DFT results

[HISS] Sc3PdO (space group I4/mcm): density of states within about 0.2 eV of the Fermi level = 0.508 states/eV per atom
[DFT-PBEsol] orthorhombic IrAg3 (space group Cmmm, no. 65): density of states within about 0.2 eV of the Fermi level = 0.702 states/eV per atom, mean Fermi velocity = 4.034 10⁵ m/s, Drude plasma energy (mean over directions) = 5.546 eV, resistivity times mean free path, ρλ (mean over directions) = 9.667 10⁻¹⁶ Ω m²
[hybrid DFT (HSE06)] trigonal AuGeSb (space group P3m1, no. 156), on the lattice of AuGeAs: density of states within about 0.2 eV of the Fermi level = 0.324 states/eV per atom, mean Fermi velocity = 13.52 10⁵ m/s
[HISS] tetragonal TiAuZn (space group P4mm, no. 99): density of states within about 0.2 eV of the Fermi level = 0.356 states/eV per atom, spin polarisation near the Fermi level = 13.86 %, largest spin moment on one atom = 1.003 μB
[hybrid DFT (HSE06)] hexagonal TiIr3 (space group P6_3/mmc, no. 194): density of states within about 0.2 eV of the Fermi level = 0.571 states/eV per atom
[r2SCAN+D3(BJ)-ATM] cubic TiIn6 (space group Fm-3m, no. 225), on the lattice of ZrIn6: density of states within about 0.2 eV of the Fermi level = 0.642 states/eV per atom, spin polarisation near the Fermi level = 18.15 %
[DFT-PBEsol] monoclinic BeP (space group C2/m, no. 12): density of states within about 0.2 eV of the Fermi level = 0.146 states/eV per atom
[DFT-PBEsol] tetragonal ZnLi3 (space group I4/mmm, no. 139), on the lattice of ZnAl3: density of states within about 0.2 eV of the Fermi level = 0.385 states/eV per atom, mean Fermi velocity = 8.387 10⁵ m/s, Drude plasma energy (mean over directions) = 6.824 eV, Drude plasma energy (in the basal plane) = 6.815 eV, Drude plasma energy (along c) = 6.842 eV, resistivity times mean free path, ρλ (mean over directions) = 9.185 10⁻¹⁶ Ω m²
[DFT-PBEsol] tetragonal W2NiSi (space group P4/mmm, no. 123): density of states within about 0.2 eV of the Fermi level = 0.639 states/eV per atom, mean Fermi velocity = 4.408 10⁵ m/s
[MS0] ScHfTi2N4 (space group P2/m): density of states within about 0.2 eV of the Fermi level = 0.346 states/eV per atom
[HSE12s] trigonal La3O2S (space group P-3m1, no. 164), on the lattice of La3N2S: density of states within about 0.2 eV of the Fermi level = 0.363 states/eV per atom
[rSCAN] tetragonal TiPtAl2 (space group P4/mmm, no. 123), on the lattice of TiCuAl2: density of states within about 0.2 eV of the Fermi level = 0.460 states/eV per atom, mean Fermi velocity = 5.150 10⁵ m/s
[r2SCAN-L] tetragonal InYSn2 (space group P4/mmm, no. 123): density of states within about 0.2 eV of the Fermi level = 0.429 states/eV per atom
[PBEsol+SOC] monoclinic Zn8AgAu (space group P2/m, no. 10), on the lattice of Ni8AgAu: density of states within about 0.2 eV of the Fermi level = 0.256 states/eV per atom
[DFT (r2SCAN)] TiCr2 (space group Fd-3m): density of states within about 0.2 eV of the Fermi level = 0.481 states/eV per atom
[DFT (r2SCAN)] tetragonal LaLu2In (space group P4/mmm, no. 123): density of states within about 0.2 eV of the Fermi level = 0.862 states/eV per atom, mean Fermi velocity = 3.545 10⁵ m/s, shear modulus (Hill average) = 29.09 GPa, Young's modulus (Hill average) = 71.30 GPa, elastic constant C11 = 70.97 GPa, elastic constant C12 = 23.52 GPa
[DFT (r2SCAN)] cubic MgScAgNi (space group F-43m, no. 216), on the lattice of MgScPdNi: density of states within about 0.2 eV of the Fermi level = 0.602 states/eV per atom, mean Fermi velocity = 5.755 10⁵ m/s, largest spin moment on one atom = 0.000 μB, Drude plasma energy (mean over directions) = 5.952 eV, resistivity times mean free path, ρλ (mean over directions) = 8.626 10⁻¹⁶ Ω m²
[SCAN+rVV10] tetragonal HfZrPdZn (space group P4mm, no. 99): density of states within about 0.2 eV of the Fermi level = 0.830 states/eV per atom, mean Fermi velocity = 3.123 10⁵ m/s
[vdW-DF3-opt1] monoclinic Re2S3Se (space group Pm, no. 6): density of states within about 0.2 eV of the Fermi level = 0.279 states/eV per atom
[rVV10] trigonal PtTa2S3Se3 (space group P3m1, no. 156): density of states within about 0.2 eV of the Fermi level = 0.473 states/eV per atom, shear modulus (Hill average) = 25.07 GPa, Young's modulus (Hill average) = 63.28 GPa, elastic constant C11 = 133.2 GPa, elastic constant C12 = 36.89 GPa, elastic constant C13 = 19.17 GPa
[DFT (LDA)] cubic Co2Si (space group Fm-3m, no. 225), -2% biaxial strain in the (001) plane: density of states within about 0.2 eV of the Fermi level = 1.446 states/eV per atom, mean Fermi velocity = 3.021 10⁵ m/s, spin polarisation near the Fermi level = -18.24 %, largest spin moment on one atom = 0.150 μB, energy relative to the unstrained cell = 9.089 meV/atom, mean in-plane stress, positive in tension = -6.366 GPa
[hybrid DFT (HSE06)] orthorhombic Ti2PdB2 (space group Cmmm, no. 65): density of states within about 0.2 eV of the Fermi level = 0.406 states/eV per atom
[hybrid DFT (HSE06)] tetragonal Ca2CuAuO4 (space group P4/mmm, no. 123): density of states within about 0.2 eV of the Fermi level = 0.088 states/eV per atom, shear modulus (Hill average) = 45.60 GPa, Young's modulus (Hill average) = 120.5 GPa, elastic constant C11 = 253.0 GPa, elastic constant C12 = 41.68 GPa, elastic constant C13 = 56.10 GPa
[hybrid DFT (HSE06)] orthorhombic WMoPt2 (space group Cmmm, no. 65): density of states within about 0.2 eV of the Fermi level = 0.610 states/eV per atom, mean Fermi velocity = 4.308 10⁵ m/s
[r2SCAN+rVV10] orthorhombic AuInSn (space group Ima2, no. 46): density of states within about 0.2 eV of the Fermi level = 0.400 states/eV per atom
[rev-vdW-DF2] ZrPt2S2Se4 (space group P3m1): density of states within about 0.2 eV of the Fermi level = 0.124 states/eV per atom
[DFT-PBEsol] orthorhombic TiNb2C2 (space group Immm, no. 71): density of states within about 0.2 eV of the Fermi level = 0.476 states/eV per atom
[hybrid DFT (HSE06)] tetragonal Ba2Sb (space group I4/mmm, no. 139), -1% uniaxial strain along [110] (remark: doubtful): density of states within about 0.2 eV of the Fermi level = 0.384 states/eV per atom
[DFT-PBEsol] cubic NbO (space group Pm-3m, no. 221), -0.5% uniaxial strain along [111]: density of states within about 0.2 eV of the Fermi level = 0.373 states/eV per atom, energy relative to the unstrained cell = 0.281 meV/atom, uniaxial stress, positive in tension = -1.537 GPa
[TASK] Au4Al3 (space group I4/mmm), +5.4% shear strain between [110] and [001]: density of states within about 0.2 eV of the Fermi level = 0.131 states/eV per atom
[DFT (r2SCAN)] tetragonal ZrTiPd (space group P4/nmm, no. 129), -0.8% biaxial strain in the (001) plane: density of states within about 0.2 eV of the Fermi level = 0.846 states/eV per atom, energy relative to the unstrained cell = 0.982 meV/atom, mean in-plane stress, positive in tension = -0.661 GPa
[r2SCAN+SOC] tetragonal BaGa4Zn3 (space group P4/mmm, no. 123): density of states within about 0.2 eV of the Fermi level = 0.373 states/eV per atom